Calculated properties

Formula & Case & Functional & Remark & Result \\
\hline
amorphous indium gallium zinc oxide with an atomic ratio of In:Ga:Zn = 1:1:2 & O atom (bonded to 1 In, 1 Ga and 2 Zn; 3.07 Å from the defect) at interstitial H (charge +1; as a hydroxyl; nearest metals Ga at 2.4 Å, Zn at 2.6 Å, Zn at 2.8 Å, Ga at 2.8 Å and In at 3.0 Å) & LAK on r²SCAN geometries & such values missed their lab check; a learned potential made the glass & NQCC C_Q for ¹⁷O -2.79 MHz \\
amorphous InGaZnO4 (cooled at 270 K/ps) & O atom (neighbours Ga at 1.91 Å (which has 4 O), Ga at 1.94 Å (5 O), In at 2.17 Å (4 O); 3.69 Å from the defect) at interstitial H (charge -1; as H on metal; nearest metals In at 1.8 Å, Zn at 2.1 Å, In at 2.8 Å, Ga at 3.1 Å and Zn at 3.3 Å) & r2SCAN meta-GGA & such values missed their lab check; a learned potential made the glass; usually not the lowest form at this charge; includes a lasting rearrangement of the glass & NQCC C_Q for ¹⁷O 5.49 MHz; η_Q 0.50 \\
amorphous indium gallium zinc oxide with an atomic ratio of In:Ga:Zn = 1:1:4 & O atom (bonded to 2 In and 2 Zn; 3.86 Å from the defect) at an O vacancy (charge 0; the missing O was bonded to 4 Zn; nearest metals Zn at 1.7 Å, Zn at 1.9 Å, Zn at 1.9 Å, Zn at 3.0 Å and In at 3.4 Å) & r2SCAN meta-GGA & such values missed their lab check; a learned potential made the glass & NQCC C_Q for ¹⁷O -2.78 MHz; η_Q 0.29 \\
amorphous indium gallium zinc oxide with an atomic ratio of In:Ga:Zn = 1:3:6 & O atom (bonded to 1 In, 1 Ga and 2 Zn; 3.62 Å from the defect) at an O vacancy holding one H (charge -1; as H on metal; the missing O was bonded to 2 Ga and 1 Zn; nearest metals Ga at 1.8 Å, Zn at 2.0 Å, Ga at 2.4 Å, Zn at 2.5 Å and Zn at 3.1 Å) & HSE06 on r²SCAN geometries & such values missed their lab check; a learned potential made the glass; it may ionize in a larger cell; metals trap two of the electrons, and in HSE06 such forms are almost never as stable as charge +1 & NQCC C_Q for ¹⁷O -2.90 MHz \\
amorphous indium gallium zinc oxide with an atomic ratio of In:Ga:Zn = 4:1:1 & O atom (bonded to 3 In and 1 Zn at 2.07 to 2.34 Å), sample 4, generated by quenching, no defect introduced & r2SCAN meta-GGA & such values missed their lab check; a learned potential made the glass; the sign means little, as η is near 1 & NQCC C_Q for ¹⁷O 3.62 MHz; η_Q 0.90 \\
amorphous In-Ga-Zn oxide (In:Ga:Zn = 2:2:1) & O atom (bonded to 1 In and 2 Ga; 2.22 Å from the defect) at interstitial H (charge -1; as a hydroxyl; nearest metals Ga at 2.7 Å, In at 2.7 Å, In at 2.8 Å, In at 2.9 Å and In at 3.1 Å) & r2SCAN meta-GGA & such values missed their lab check; a learned potential made the glass; metals trap two of the electrons, and in HSE06 such forms are almost never as stable as charge +1 & NQCC C_Q for ¹⁷O 5.22 MHz; η_Q 0.18 \\
amorphous indium gallium zinc oxide with an atomic ratio of In:Ga:Zn = 3:1:2 & O atom (bonded to 1 In and 2 Ga; 3.15 Å from the defect) at an O vacancy (charge +2; the missing O was bonded to 2 In, 1 Ga and 1 Zn; nearest metals In at 2.1 Å, In at 2.3 Å, Ga at 2.4 Å, Zn at 2.9 Å and Ga at 3.3 Å) & HSE06 on r²SCAN geometries & such values missed their lab check; a learned potential made the glass; includes a lasting rearrangement of the glass & NQCC C_Q for ¹⁷O 4.78 MHz \\
amorphous-phase In2O3 & O atom (bonded to 4 In at 2.15 to 2.37 Å), sample 2, generated by quenching, no defect introduced & HSE06 on r²SCAN geometries & such values missed their lab check; a learned potential made the glass & NQCC C_Q for ¹⁷O -1.47 MHz \\
amorphous indium gallium zinc oxide with an atomic ratio of In:Ga:Zn = 2:1:1 & O atom (bonded to 1 Ga and 2 Zn; to 1 In, 1 Ga and 2 Zn without the defect; 3.62 Å from the defect) at an O vacancy (charge +2; the missing O was bonded to 2 In and 1 Ga; nearest metals In at 2.2 Å, Ga at 2.7 Å, Zn at 2.7 Å, In at 2.7 Å and Zn at 3.0 Å) & r2SCAN meta-GGA & such values missed their lab check; a learned potential made the glass & NQCC C_Q for ¹⁷O -3.79 MHz; η_Q 0.28 \\
amorphous In-Ga-Zn oxide (In:Ga:Zn = 4:2:3) & O atom (bonded to 3 In and 1 Zn; 3.49 Å from the defect) at interstitial H (charge +1; as a hydroxyl; nearest metals Zn at 2.4 Å, In at 2.4 Å, In at 2.7 Å, In at 2.8 Å and In at 3.0 Å) & LAK on r²SCAN geometries & such values missed their lab check; a learned potential made the glass & NQCC C_Q for ¹⁷O 3.05 MHz \\
amorphous indium gallium zinc oxide with an atomic ratio of In:Ga:Zn = 3:1:1 & O atom (neighbours Zn at 1.92 Å (which has 4 O), Zn at 1.94 Å (4 O), Zn at 1.96 Å (4 O), In at 2.17 Å (6 O); 2.98 Å from the defect) at an O vacancy (charge 0; the missing O was bonded to 2 In and 2 Zn; nearest metals In at 1.7 Å, Zn at 2.1 Å, In at 2.2 Å, Zn at 2.6 Å and Ga at 3.2 Å) & r2SCAN meta-GGA & such values missed their lab check; a learned potential made the glass & NQCC C_Q for ¹⁷O 2.05 MHz; η_Q 0.34 \\
In-Ga-O in the amorphous phase (In:Ga at. ratio 1:2) & O atom (bonded to 1 In and 2 Ga; 3.08 Å from the defect) at an O vacancy holding one H (charge -1; as H on metal; the missing O was bonded to 2 In and 2 Ga; nearest metals Ga at 1.9 Å, Ga at 2.4 Å, In at 2.5 Å, In at 2.6 Å and In at 2.7 Å) & HSE06 on r²SCAN geometries & such values missed their lab check; a learned potential made the glass; metals trap two of the electrons, and in HSE06 such forms are almost never as stable as charge +1 & NQCC C_Q for ¹⁷O 4.36 MHz \\